{"formula": "Al5N2P2As", "sg": "R3m, no. 160", "case": "ε_[1-100] = -1%, uniaxial", "xc": "HSE06", "density of states within about 0.2 eV of the Fermi energy [states/eV per atom]": 0.017, "E(ε) − E(0) [meV atom⁻¹]": 0.656, "longitudinal stress in uniaxial tension (+) or compression (−) [GPa]": -1.320}
{"formula": "ordered Sn0.25Si0.25Ge0.5", "sg": "Fmm2, no. 42", "case": "(010) plane strained biaxially by +4.5%, remaining dimensions unchanged", "xc": "HSE06", "density of states within about 0.2 eV of the Fermi energy [states/eV per atom]": 0.021}
{"formula": "ordered Sn0.375Ge0.625", "sg": "P-4m2, no. 115", "case": "+0.75% biaxial strain parallel to (110)", "xc": "r2SCAN", "density of states within about 0.2 eV of the Fermi energy [states/eV per atom]": 0.031, "E(ε) − E(0) [meV atom⁻¹]": 0.950, "average in-plane stress (tensile positive) [GPa]": 0.744}
{"formula": "Sn2NbS3Se3", "sg": "P3m1, no. 156", "case": "under 2 GPa", "xc": "BEEF-vdW", "density of states within about 0.2 eV of the Fermi energy [states/eV per atom]": 0.318}